First-principles data

| Compound | Symmetry | System | Method | Cell volume per atom [Å3/atom] |
|---|---|---|---|---|
| Ag5InSn2 | Pmm2 | +0.8% biaxial strain in the (010) plane | GGA-PBE | 20.8 |
| rhombohedral AlBNSb | R3m | - | GGA-PBEsol | 14.4 |
| In4SeS3 | P3m1 | - | LDA | 25.6 |
| orthorhombic TiGeO4 | Cmmm | - | GGA-PBE | 10.3 |
| monoclinic Fe3Ni3Se8 | C2/m | - | MACE-MPA-0 (machine-learned potential) | 16.8 |
| monoclinic ordered Hf0.5Zr0.5O2 | P21/m | +1.2% isotropic strain within the (010) plane | PET-OMat-S (machine-learned potential) | 11.6 |
| trigonal ordered Mg0.5Zn0.5O | P3m1 | +3.6% isotropic strain within the (0001) plane | GGA-PBE | 12.6 |
| tetragonal ordered Sn0.5Ge0.5O | P4/nmm | - | LDA | 14.8 |